Calculated properties

LC-ωPBE-D3(BJ)/SMD//B3LYP-D4 predicts that the aqueous cleavage of the Si-Ge bond of Si(GeH3)(OH)2-GeH3 (a cluster model of SiGe) by acid hydrolysis with H3O⁺ (3 further explicit waters, etchant at 1 mol/L, direct path with no adduct) (remark: this method missed its lab check; the change with temperature is unreliable; probably too high, as the hydronium must stay beside the bond; ωB97M-V's barriers for Ge and SiGe are far above those from measured etch rates) has a log10 of the Eyring rate constant per bond (s⁻¹) at 80 °C and 1 M etchant of -9.6 and a log10 of the Eyring rate constant per bond (s⁻¹) at 160 °C and 1 M etchant of -7.6.

HSE06 ΔSCF on r2SCAN+rVV10 geometries gives a C atom (in C9H24HfN3; bonded to 3 H and C; one of 3 alike) of the adsorbed product of the step O-H* + Hf(NEtMe)4 → O-Hf(NEtMe)3* + HNEtMe on non-crystalline SiO2 carrying 4.1 OH per nm² of surface (coverage 0.69 per nm²) (remark: not checked against measurements; one small patch, and a learned potential made the glass; the surface is metastable, as it has a lower form; the product may have lower forms) a C 1s core-level shift vs. C bound to 3 H and another C in gas-phase TEMAH of 0.16 eV.

PBEsol ΔSCF on HSE06 geometries predicts that a Si atom (bonded to 1 H at 1.50 Å and 4 O at 1.68 to 1.76 Å; bonded to the added H; 3.3 Å into the amorphous SiO2 from the interface) at interstitial H (charge -1; 4.5 Å into the amorphous SiO2 from the interface) in a stack of SiO2 on Si0.5Ge0.5(001) pseudomorphic to Si (remark: atoms' shifts narrowly missed their lab check; one small model of the interface; the alloy is an ordered stand-in; the frozen core made Si's shifts 12% too large in test molecules; includes this model's interface dipole) has a Si 2p XPS peak shift towards higher binding energy from the mean peak position inside defect-free Si0.5Ge0.5 of 1.57 eV, a ΔE_init(Si 2p) relative to the mean binding energy inside defect-free Si0.5Ge0.5 of -0.39 eV and a Si 2p final-state shift vs. the average peak position in the interior of the pristine Si0.5Ge0.5 of 1.96 eV.

RPBE//rev-vdW-DF2 predicts that the reaction Ta((CH3)3CNH)(NH)* → Ta((CH3)3CNH2)N* on N-terminated ε-TaN(10-11) has an activation barrier relative to the adsorbed reactant of 1.53 eV.

r²SCAN gives B on Mg's site next to N on O's site in MgO [Fm-3m] (in its lowest form at each charge) (remark: not checked against measurements) a relaxation volume ΔV_rel of the 0 charge state of 2.9 Å^3, a min. slope of formation energy vs. (001) biaxial tensile strain across orientational variants of the defect, charge 0 of -59 meV/%, a maximum dE_f/dε over defect orientations for biaxial tensile strain in the (001) plane, charge state 0 of -34 meV/%, a minimum ∂E_form/∂ε over orientations, uniaxial tension along [110] with lateral relaxation, charge state 0 of -51 meV/% and a highest slope of formation energy vs. tensile strain among defect orientations, uniaxial stress along [110], charge 0 of 15 meV/%.

r²SCAN gives vacancy-assisted Hf migration in TiSi2 [#70] (on Ti's site, paired with a vacancy of Ti, axes a < b < c) a Bader charge on Hf in the most stable configuration of 1.32 e, a magnetic moment of Hf in the lowest-energy state of 0.0 μB, a relaxation volume Ω_rel of the lowest-energy state of 3.1 Å^3, a shortest Hf-Si distance in the lowest-energy state of 2.61 Å and a shortest Hf-Ti distance in the lowest-energy state of 3.16 Å.

ωB97M-V//ωB97X-D3(BJ) gives the dissociation of CF2CFCF2 into CF2CFCF and F in the gas phase (parent molecule: pentafluoroallyl radical) (remark: not checked against measurements) a D_0 of 4.33 eV.

r²SCAN gives N on O's site next to Si on Hf's site in monoclinic HfO2 [P21/c] (charge +3, at a 3-fold site of O, C1 symmetry) a ⟨d(N–O)⟩ over 2 O neighbors of the defect N of 1.437 Å, a ⟨d(Si–O)⟩ over 3 O neighbors of the defect Si of 1.742 Å and a total magnetic moment (spin contribution) of 0 μB.

scalar-relativistic CCSD(T) predicts that an isolated pair of neutral Y and Cd atoms (lowest electronic state found, spin-unrestricted) (remark: unlike r2SCAN's) has an excess of α over β electrons at an interatomic distance of 0.6 Å of 3, an excess of α over β electrons at an interatomic distance of 0.8 Å of 1, an excess of α over β electrons at an interatomic distance of 0.9 Å of 1, an excess of α over β electrons at an interatomic distance of 1 Å of 1 and an excess of α over β electrons at an interatomic distance of 2.6 Å of 1.

LAK on r2SCAN geometries gives an In atom (bonded to 6 O; 3.75 Å from the defect) at an O vacancy holding one H (charge -1; as H on metal; the missing O was bonded to 2 In and 2 Zn; nearest metals Zn at 2.0 Å, In at 2.3 Å, In at 2.4 Å, Ga at 2.5 Å and Zn at 2.6 Å) in amorphous indium gallium zinc oxide with an atomic ratio of In:Ga:Zn = 3:1:1 (remark: such values missed their lab check, which had only other elements; a learned potential made the glass; it may ionize in a larger cell; metals trap two of the electrons, and in HSE06 such forms are almost never as stable as charge +1) a ¹¹⁵In quadrupole coupling C_Q (eQV_zz/h) of -189 MHz.

r2SCAN+rVV10//rev-vdW-DF2 predicts that the reaction Al(CH3CH(CH2)CH3)2I* → Al(CH3CH(CH2)CH3)I* + CH3CH(CH2)CH3* on Al-terminated θ-CuAl2(001) (remark: the same calculation in rev-vdW-DF2 missed its lab check; an earlier saddle may be higher; no saddle was found on the path) has an energy of the highest point on the proposed path relative to the adsorbed reactant of 0.42 eV and an E_max(proposed path) − E(gas-phase reactant) of -1.30 eV.

r²SCAN predicts that an O atom (bonded to 2 In and 2 Zn; 3.92 Å from the defect) at interstitial H (charge -1; as H on metal; nearest metals Ga at 1.7 Å, Ga at 1.8 Å, Ga at 2.5 Å, In at 2.8 Å and Ga at 3.2 Å) in amorphous InGaZnO4 (cooled at 270 K/ps) (remark: such values missed their lab check; a learned potential made the glass; usually not the lowest form at this charge; includes a lasting rearrangement of the glass; the sign means little, as η is near 1) has a C_Q (e²qQ/h) of ¹⁷O of 2.15 MHz and an asymmetry parameter η of the electric field gradient tensor of 0.99.

r2SCAN+rVV10 predicts that Co_5 on clean β-Mo2N(001) (lowest form found, unreacted with the surface) (remark: this method missed its lab check; rests on an intact structure that is metastable against reacting with the surface; the slab's magnetism may be an artefact; the reference is hcp Co, though this method puts fcc lower) has an E_form per atom (vs. bulk metal) of 0.85 eV.

harmonic transition-state theory on rev-vdW-DF2 gives the reaction CoCp2* → Co(cyclo[CCHCHCHCH])(Cp)* + H* on Co/Si-terminated CoSi(100) precovered with 20.5 Co per nm² (1.56 nm² cell) (remark: this method missed its lab check on clean surfaces' barriers; it may split as it lands; may be too fast, as any rise to the separated fragments isn't counted) a log10 of the forward rate constant in s⁻¹ at 200 °C of 10.8, a log10 of the forward rate constant in s⁻¹ at 300 °C of 11.2 and a log10 of the forward rate constant in s⁻¹ at 400 °C of 11.5.

HSE gives a threefold-coordinated Ge defect (bonded to three Ge) to which H is added, near the interface of SiO2 on (001)-oriented Ge (0.7 Å into the Ge from interface 1) (remark: one site in one model) a net spin moment, q = 0 of 0.00 μB.

harmonic transition-state theory on RPBE//rev-vdW-DF2 gives the reaction CH3CH2CHC* → CH3CHCHC* + H* on Ru(10-15) a log10 of the forward rate constant in s⁻¹ at 200 °C of 10.5, a log10 of the forward rate constant in s⁻¹ at 300 °C of 10.9, a log10 of the forward rate constant in s⁻¹ at 400 °C of 11.1 and a base-10 logarithm of the per-site reverse rate constant in s⁻¹ at 300 °C and unit coverages of 5.7.

r²SCAN predicts that monoclinic (P21/c) Hf0.5Zr0.5O2 (clamped to the polar phase's (101) plane at -3% biaxial strain, in its own lowest orientation, one quasi-random Hf16Zr16O64 cell) (remark: not checked against measurements; the monoclinic phase is strongly distorted) has a shortest lattice parameter of the pseudocubic cell of 4.899 Å, a second-longest pseudocubic lattice parameter of 5.224 Å and a longest pseudocubic lattice parameter of 5.492 Å.

r2SCAN+rVV10 gives a free-standing (100) film of 8 cation layers cut from tetragonal (P42/nmc) Hf0.5Zr0.5O2 (indexed on a 3.6 × 3.6 × 5.2 Å cell, Hf and Zr in alternate planes, 2×1 cell, bare) (remark: not checked against measurements; it may have no barrier to the lower form; only metastable) an out-of-plane distance between metal-ion layers 7 and 8, numbered from the termination with the higher vacuum level of 1.520 Å.

HSE06 on r2SCAN geometries predicts that a Ga atom (bonded to 4 O; 3.54 Å from the defect) at interstitial H (charge -1; as H on metal; nearest metals In at 1.9 Å, In at 2.0 Å, Ga at 2.6 Å, In at 2.9 Å and Ga at 3.4 Å) in amorphous In-Ga-O with In:Ga = 1:1 (remark: such values missed their lab check; a learned potential made the glass; usually not the lowest form at this charge; includes a lasting rearrangement of the glass) has a ⁷¹Ga C_Q of 27.5 MHz.

B2GP-PLYP-D3(BJ)//ωB97X-D3(BJ) predicts that the gas-phase electron-impact dissociative ionization SnCl2(NH2) + e⁻ → Cl⁺ + SnCl(NH2) + 2e⁻ (remark: not checked against measurements) has a thermodynamic threshold energy at 0 K of 14.72 eV.

harmonic transition-state theory on r2SCAN+rVV10//rev-vdW-DF2 predicts that the surface reaction Ti(NH3)I(ads) → Ti(NH2)(HI)(ads) on TiN(100) with N/Ti termination (remark: the same calculation in rev-vdW-DF2 missed its lab check on barriers; the barrier may be too low, as DFT didn't follow the whole path) has a log10 of the forward rate constant in s⁻¹ at 200 °C of -11.5, a log10 of the forward rate constant in s⁻¹ at 300 °C of -7.1, a log10 of the forward rate constant in s⁻¹ at 400 °C of -4.0 and a log10(k_rev/s⁻¹) at 300 °C of 4.0.

r2SCAN+rVV10 gives an O atom (bonded to C; O-C 1.14 Å; one of 2 alike) of intact adsorbed dicobalt hexacarbonyl tert-butylacetylene on adsorbate-free Rh (111) facet (coverage 1.01 per nm²) (remark: at best metastable, as a reacted form is lower) a vertical distance above the highest heavy atom of the adsorbate-free surface of 3.9 Å.

PBE0-D3(BJ) gives the gas-phase reaction HfCp(NMe2)3 → Hf(NMe2)3 + Cp (remark: not checked against measurements) a BDE at 298 K of 406.7 kJ/mol and a ΔrS(298 K, 1 bar) of 210 J/(mol K).

rev-vdW-DF2 predicts that HMe-amd adsorbed on Ni-terminated δ-Ni2Si(100) (axes b < a < c) (HMe-amd: N,N'-dimethylacetamidine) has a minimum adsorbate–surface N–Ni distance of 1.97 Å, a maximum C–N bond distance in the adsorbate of 1.48 Å and a C–C bond distance in the adsorbate of 1.50 Å.

RPBE//rev-vdW-DF2 predicts that the reaction CH2NH* → CH2N* + H* on Al-terminated γ-TiAl(110) (remark: not checked against measurements) has a Δ_rE for separately adsorbed species of -1.00 eV.

ωB97X-D3(BJ) predicts that the oxidative addition reaction [Ir(acac)] + H2 → [IrH2(acac)] in the gas phase (acac: acetylacetonate) has a reaction entropy ΔS_r (298 K, 1 bar) of -107.1 J/(mol K) and a ZPE contribution to the enthalpy of reaction of 15.9 kJ/mol.

LAK on r2SCAN geometries gives an O atom (bonded to 3 In at 2.03 to 2.18 Å) in amorphous In-Ga-Zn oxide (In:Ga:Zn = 10:1:1) (defect-free, quenched sample 3) (remark: such values missed their lab check; a learned potential made the glass) a C_Q (e²qQ/h) of ¹⁷O of 3.78 MHz.

scalar-relativistic r2SCAN gives a pair of neutral Be and Mo atoms in vacuum (lowest electronic state found, spin-unrestricted) an excess of α over β electrons at an interatomic distance of 1.5 Å of 2, an excess of α over β electrons at an interatomic distance of 2 Å of 6 and an excess of α over β electrons at an interatomic distance of 2.2 Å of 6.

r²SCAN predicts that an In atom (bonded to 5 O; 2.83 Å from the defect) at interstitial H (charge +1; as a hydroxyl; nearest metals Ga at 2.5 Å, Zn at 2.5 Å, Zn at 2.6 Å, Zn at 2.7 Å and In at 2.8 Å) in amorphous indium gallium zinc oxide with an atomic ratio of In:Ga:Zn = 1:1:4 (remark: not checked against measurements; a learned potential made the glass; without the cell's charged background, about 0.2 eV higher per unit of positive charge; with the core hole its sign may differ) has an initial-state ΔBE(In 1s) vs. the In mean in the defect-free film of -0.34 eV and a ΔE_B(In 1s, initial state) with respect to the same site in the defect-free cell of 0.03 eV.

DFT-LDA gives anatase TiO2 with 3 Ga for Ti and 1 interstitial Ga in 16 formula units (lowest arrangement found, stress-free, space group P1, the ideal anatase cell's axes a ≤ b, single domain at 0 K and fixed strain) (remark: the same calculation in r2SCAN+rVV10 missed its lab check) a directionally averaged static relative permittivity ε_r of 41.6, a static dielectric constant along a of 42.8, a b-axis static dielectric constant of 57.3 and a total (ionic + electronic) dielectric constant in the c direction of 24.7.

r²SCAN gives Al substituting for Co at the coincidence interface of Si-terminated CoSi2(111) with Ru(0001) (substituting on the most open Co site, one solute atom per 0.86 nm², matched at 7:13 surface cells, rotated by 5.2°, Ru strained by 2% and 2%) (remark: not checked against measurements; an idealized interface, with no sites tried inside the Ru) an impurity segregation energy with respect to a substitutional lattice site in bulk CoSi2 (negative if bound) of -1.86 eV.

ωB97M-V//r2SCAN+rVV10 with a CCSD(T) cluster correction gives the reaction Ge-H* + SiHCl3 → Ge-Cl* + SiH2Cl2 on Si0.5Ge0.5(100)(2×1) at 1 ML H coverage (one H on each dimer atom) (1.22 nm² cell) (remark: r2SCAN+rVV10 missed its lab check on barriers; one random arrangement of the alloy) an E_TS relative to the separated reactants of 1.30 eV.